BiThO in P4/nmm
functional: the learned potential PET-MAD, at its own relaxed structure and not DFT's
volume in a learned potential, at its own relaxed structure: 22.15 Å³ per atom
formation energy in a learned potential, at its own relaxed structures: -2.365 eV per atom
energy above rivals in a learned potential, at its own relaxed structures: 30 meV per atom

Zr4PSBr4 in P-3m1
functional: the learned potential PET-MAD, at its own relaxed structure and not DFT's
volume in a learned potential, at its own relaxed structure: 23.99 Å³ per atom
formation energy in a learned potential, at its own relaxed structures: -1.616 eV per atom
energy above rivals in a learned potential, at its own relaxed structures: 26 meV per atom

trigonal KThAu2Ge2 in P-3m1
functional: the learned potential PET-MAD, at its own relaxed structure and not DFT's
volume in a learned potential, at its own relaxed structure: 25.55 Å³ per atom
formation energy in a learned potential, at its own relaxed structures: -0.616 eV per atom
energy above rivals in a learned potential, at its own relaxed structures: -18 meV per atom

orthorhombic NdSi3N5 in Imm2
functional: the learned potential PET-OMat, at its own relaxed structure and not DFT's
volume in a learned potential, at its own relaxed structure: 13.54 Å³ per atom
formation energy in a learned potential, at its own relaxed structures: -0.691 eV per atom
energy above rivals in a learned potential, at its own relaxed structures: 553 meV per atom

orthorhombic La2RuAl in Cmcm
functional: the learned potential PET-MAD, at its own relaxed structure and not DFT's
volume in a learned potential, at its own relaxed structure: 24.01 Å³ per atom
formation energy in a learned potential, at its own relaxed structures: -0.400 eV per atom
energy above rivals in a learned potential, at its own relaxed structures: 77 meV per atom

HfTi2Ta2Sb in P4/mmm
functional: the learned potential PET-MAD, at its own relaxed structure and not DFT's
volume in a learned potential, at its own relaxed structure: 18.71 Å³ per atom
formation energy in a learned potential, at its own relaxed structures: -0.158 eV per atom
energy above rivals in a learned potential, at its own relaxed structures: 141 meV per atom

rhombohedral Sr2Pd2I in R-3m
functional: the learned potential PET-MAD, at its own relaxed structure and not DFT's
volume in a learned potential, at its own relaxed structure: 30.99 Å³ per atom
formation energy in a learned potential, at its own relaxed structures: -0.957 eV per atom
energy above rivals in a learned potential, at its own relaxed structures: 127 meV per atom

Li3Y2Th3 in R-3m
functional: the learned potential PET-MAD, at its own relaxed structure and not DFT's
volume in a learned potential, at its own relaxed structure: 28.89 Å³ per atom
formation energy in a learned potential, at its own relaxed structures: 0.062 eV per atom
energy above rivals in a learned potential, at its own relaxed structures: 65 meV per atom